Calculated properties

Crystal & System & Theory & Remark & Standard ΔG at 25 °C [kJ mol⁻¹] \\
\hline
the aqueous conversion of [Ca(C6H6O7)(H2O)5] (dodecahedral, singlet, ligand bound by 1 alcohol OH and 2 carboxyl O, protonated at carboxyl O and coordinated alcohol O) to [Ca(C6H6O7)(H2O)6] (capped trigonal prismatic, singlet, ligand bound by 1 carboxyl O, protonated at alcohol O and carboxyl O) & balanced by liquid water; ligand, in any protonation state: citrate & r²SCAN-D4/SMD//B3LYP-D4 with no outer waters & not checked against measurements & 10.0 \\
aqueous conversion of [Zr(P2O7)(H2O)6] (square antiprismatic, singlet, ligand bound by 2 phosphoryl O) to [Zr(HP2O7)(OH)(H2O)4] (pentagonal bipyramidal, singlet, ligand bound by 2 phosphoryl O, protonated at phosphoryl O) & balanced by liquid water; ligand, in any protonation state: pyrophosphate & r²SCAN-D4/SMD//B3LYP-D4 with no outer waters & not checked against measurements & -14.6 \\
aqueous conversion of [Ce(C2H3O2)(OH)(H2O)6]²⁺ (tricapped trigonal prismatic, singlet, ligand bound by 2 carboxyl O) to [Ce(C2H3O2)(OH)(H2O)5]²⁺ (dodecahedral, singlet, ligand bound by 2 carboxyl O) & balanced by liquid water; ligand, in any protonation state: acetate & PBE0-D3(BJ)/SMD//B3LYP-D4 with no outer waters & not checked against measurements & -10.2 \\
aqueous conversion of [Ru(C2H3O2)2(OH)(H2O)3] (octahedral, doublet, ligand bound by 2 carboxyl O) to [Ru(C2H3O2)2(OH)(H2O)] (octahedral, doublet, ligand bound by 4 carboxyl O) & balanced by liquid water; ligand, in any protonation state: acetate & r²SCAN-D4/SMD//B3LYP-D4 with no outer waters & not checked against measurements & 17.4 \\
aqueous conversion of [Ni(OH)(H2O)5]²⁺ (octahedral, quartet) to [Ni(OH)(H2O)5]²⁺ (octahedral, doublet) & - & ωB97M-V/SMD//B3LYP-D4 with 12 explicit outer waters and a learned potential's vibrations & not checked against measurements; unsure by about 10 kJ/mol; a ligand is largely a radical, so the oxidation state is only formal & 12.0 \\
aqueous conversion of [Ru(NO3)(OH)3(H2O)2] (octahedral, triplet, ligand bound by 1 O) to [Ru(NO3)(OH)3(H2O)2] (octahedral, singlet, ligand bound by 1 O) & ligand, in any protonation state: nitrate & LC-ωPBE-D3(BJ)/SMD//B3LYP-D4 with no outer waters & not checked against measurements & 23.5 \\
aqueous conversion of [Zr(C2O4)(OH)(H2O)4]⁺ (pentagonal bipyramidal, singlet, ligand bound by 2 carboxyl O) to [Zr(C2O4)(OH)(H2O)5]⁺ (dodecahedral, singlet, ligand bound by 2 carboxyl O) & balanced by liquid water; ligand, in any protonation state: oxalate & LC-ωPBE-D3(BJ)/SMD//B3LYP-D4 with no outer waters & not checked against measurements & 20.9 \\
aqueous conversion of [Zr(C4H5NO4)(OH)2(H2O)2] (distorted pentagonal bipyramidal, singlet, ligand bound by 1 amine N and 2 carboxyl O) to [Zr(C4H6NO4)(OH)3(H2O)2] (octahedral, singlet, ligand bound by 1 carboxyl O, protonated at amine N) & balanced by liquid water; ligand, in any protonation state: L-aspartate & r²SCAN-D4/SMD//B3LYP-D4 with no outer waters & not checked against measurements & 5.8 \\
aqueous conversion of [Ce(C5H8NO2)(H2O)7]²⁺ (tricapped trigonal prismatic, doublet, ligand bound by 1 amine N and 1 carboxyl O) to [Ce(C5H8NO2)(H2O)8]²⁺ (capped square antiprismatic, doublet, ligand bound by 1 carboxyl O) & balanced by liquid water; ligand, in any protonation state: L-prolinate & ωB97M-V/SMD//B3LYP-D4 with no outer waters & not checked against measurements & 9.7 \\
aqueous conversion of [Ba(OH)(H2O)7]⁺ (dodecahedral, singlet) to [Ba(OH)(H2O)5]⁺ (octahedral, singlet) & balancing H2O in the liquid state & r²SCAN-D4/SMD//B3LYP-D4 with no outer waters & not checked against measurements & 18.2 \\
aqueous conversion of [Ti(C2O4)(H2O)4]⁺ (octahedral, doublet, ligand bound by 2 carboxyl O) to [Ti(C2HO4)(OH)(H2O)4]⁺ (octahedral, doublet, ligand bound by 1 carboxyl O, protonated at carboxyl O) & balanced by liquid water; ligand, in any protonation state: oxalate & PBE0-D3(BJ)/SMD//B3LYP-D4 with no outer waters & not checked against measurements & 29.1 \\
aqueous conversion of [Zr(C4H2O4)(OH)2(H2O)2] (distorted octahedral, singlet, ligand bound by 2 carboxyl O) to [Zr(C4H3O4)(OH)3(H2O)2] (octahedral, singlet, ligand bound by 1 carboxyl O, protonated at carboxyl O) & balanced by liquid water; ligand, in any protonation state: maleate & PBE0-D3(BJ)/SMD//B3LYP-D4 with no outer waters & not checked against measurements & 1.3 \\
aqueous conversion of [Ru(C6H5O7)(OH)(H2O)2] (octahedral, triplet, ligand bound by 1 alcohol O and 2 carboxyl O, protonated at carboxyl O) to [Ru(C6H6O7)(OH)2(H2O)] (trigonal bipyramidal, singlet, ligand bound by 1 alcohol O and 1 carboxyl O, protonated at carboxyl O ×2) & balanced by liquid water; ligand, in any protonation state: citrate & PBE0-D3(BJ)/SMD//B3LYP-D4 with no outer waters & not checked against measurements & 24.4 \\
aqueous conversion of [VO(C6H6O7)(OH)(H2O)] (distorted octahedral, singlet, ligand bound by 1 alcohol O and 2 carboxyl O, protonated at carboxyl O ×2) to [VO(C6H7O7)(OH)2] (octahedral, singlet, ligand bound by 1 alcohol OH and 2 carboxyl O, protonated at carboxyl O ×2 and coordinated alcohol O) & balanced by liquid water; ligand, in any protonation state: citrate & PBE0-D3(BJ)/SMD//B3LYP-D4 with no outer waters & not checked against measurements & 10.0 \\
the aqueous conversion of [MoO2(C2HO4)2(H2O)] (distorted octahedral, singlet, ligand bound by 3 carboxyl O, protonated at carboxyl O ×2) to [MoO2(C2HO4)2(H2O)2] (octahedral, singlet, ligand bound by 2 carboxyl O, protonated at carboxyl O ×2) & balanced by liquid water; ligand, in any protonation state: oxalate & ωB97M-V/SMD//B3LYP-D4 with no outer waters & not checked against measurements & 15.0 \\
aqueous conversion of [Ti(HPO4)2(OH)2(H2O)]²⁻ (distorted octahedral, singlet, ligand bound by 3 phosphoryl O, protonated at phosphoryl O ×2) to [Ti(HPO4)2(OH)2]²⁻ (octahedral, singlet, ligand bound by 4 phosphoryl O, protonated at phosphoryl O ×2) & balanced by liquid water; ligand, in any protonation state: phosphate & ωB97M-V/SMD//B3LYP-D4 with no outer waters & not checked against measurements & -10.5 \\
aqueous conversion of [Fe(C4H5NO4)(H2O)3]⁺ (distorted octahedral, sextet, ligand bound by 1 amine N and 2 carboxyl O) to [Fe(C4H6NO4)(OH)(H2O)2]⁺ (octahedral, sextet, ligand bound by 1 amine N and 2 carboxyl O, protonated at carboxyl O) & balanced by liquid water; ligand, in any protonation state: iminodiacetate & PBE0-D3(BJ)/SMD//B3LYP-D4 with no outer waters & not checked against measurements & 22.3 \\
the aqueous conversion of [RuO2(C4H4O6)(H2O)] (trigonal bipyramidal, triplet, ligand bound by 1 alcohol O and 1 carboxyl O, protonated at alcohol O and carboxyl O) to [RuO(C4H5O6)(OH)3] (square pyramidal, singlet, ligand bound by 1 alcohol O, protonated at alcohol O and carboxyl O ×2) & balanced by liquid water; ligand, in any protonation state: L-tartrate & ωB97M-V/SMD//B3LYP-D4 with no outer waters & not checked against measurements & 12.9 \\
the aqueous conversion of [Sc(NH2O)(H2O)5]²⁺ (distorted pentagonal bipyramidal, singlet, ligand bound by 1 O on N and 1 amine N) to [Sc(NH2O)(H2O)6]²⁺ (dodecahedral, singlet, ligand bound by 1 O on N and 1 amine N) & balanced by liquid water; ligand, in any protonation state: hydroxylamine & r²SCAN-D4/SMD//B3LYP-D4 with no outer waters & not checked against measurements & 8.5 \\
aqueous conversion of [Mg(C3H2O4)(OH)(H2O)3]⁻ (octahedral, singlet, ligand bound by 2 carboxyl O) to [Mg(C3H2O4)(OH)(H2O)2]⁻ (trigonal bipyramidal, singlet, ligand bound by 2 carboxyl O) & balanced by liquid water; ligand, in any protonation state: malonate & PBE0-D3(BJ)/SMD//B3LYP-D4 with no outer waters & not checked against measurements & -6.1 \\
the aqueous conversion of [Ce(H3SiO4)2(OH)(H2O)4] (distorted capped trigonal prismatic, doublet, ligand bound by 2 O, protonated at O ×6) to [Ce(H2SiO4)(H3SiO4)(H2O)5] (dodecahedral, doublet, ligand bound by 3 O, protonated at O ×5) & balanced by liquid water; ligand, in any protonation state: silicate & LC-ωPBE-D3(BJ)/SMD//B3LYP-D4 with no outer waters & not checked against measurements & 15.0 \\
aqueous conversion of [Hf(C6H4NO2)(OH)(H2O)5]²⁺ (dodecahedral, singlet, ligand bound by 1 carboxyl O and 1 ring N) to [Hf(C6H5NO2)(OH)2(H2O)3]²⁺ (octahedral, singlet, ligand bound by 1 carboxyl O, protonated at ring N) & balanced by liquid water; ligand, in any protonation state: picolinate & ωB97M-V/SMD//B3LYP-D4 with no outer waters & not checked against measurements & 5.6 \\
aqueous conversion of [As(C4H3O6)(OH)]⁻ (trigonal pyramidal, singlet, ligand bound by 1 alcohol O and 1 carboxyl O, protonated at alcohol O) to [As(C4H3O6)(OH)(H2O)]⁻ (seesaw, singlet, ligand bound by 1 alcohol O and 1 carboxyl O, protonated at alcohol O) & balanced by liquid water; ligand, in any protonation state: L-tartrate & r²SCAN-D4/SMD//B3LYP-D4 with no outer waters & not checked against measurements & 11.8 \\
aqueous conversion of [Cd(SO4)2(H2O)4]²⁻ (octahedral, singlet, ligand bound by 2 sulfuryl O) to [Cd(SO4)2(H2O)3]²⁻ (octahedral, singlet, ligand bound by 3 sulfuryl O) & balanced by liquid water; ligand, in any protonation state: sulfate & PBE0-D3(BJ)/SMD//B3LYP-D4 with no outer waters & not checked against measurements & 9.7 \\